Compound  Symmetry  System  Functional  Result
Te2Se  R3m, no. 160  +2.4% biaxial strain in the (0001) plane  r²SCAN+D3(BJ)  min. optical phonon freq. at Γ (imag. as negative) 70.52 cm^-1
Ag3TaSSe3  R3m  -0.75% biaxial strain in the (0001) plane  DFT-r2SCAN  strain perpendicular to the (0001) plane 0.827 %